Mo3B4 (Immm) was studied in r²SCAN, where its shear modulus equals 191 GPa and its Young's modulus equals 479 GPa.